Compound & Space group & Case & Theory & Remark & Change in relaxed ideal work of fracture per Sn atom (energy at the new surface minus that in the bulk, negative if embrittling) [eV] & Relative change in relaxed work of separation with respect to the pure crystal [%] \\
\hline
Mo & Im-3m & decohesion at a (100) layer of tin atoms substituting for molybdenum, tin sheet concentration 2.52/nm², equivalent to 1 in every 4 primitive planar cells, neutral supercell, split at an interlayer distance of 1.58 Å & r²SCAN & this method missed its lab check; r2SCAN probably overstates the clean faces' magnetism & -2.92 & -17.3 \\